## monoclinic HZO in Pc, no. 7, Mn at the Hf position, net spin 3 μB at charge 0 and 4 μB at charge -1
DD-r2SCAN results
mass-weighted displacement ΔQ between the charge states (0/-1): 2.88 amu^½ Å
largest displacement of an atom between the charge states (0/-1): 0.35 Å

## gas-phase ligand exchange Rh(CH2CHCHCH2)Cp + AlH3 → RhH(CH2CHCHCH2) + AlH2Cp
ωB97X-D3(BJ) results
reaction entropy at 298 K and 1 bar: 50.3 J/(mol K)
zero-point contribution to the reaction enthalpy: 2.2 kJ/mol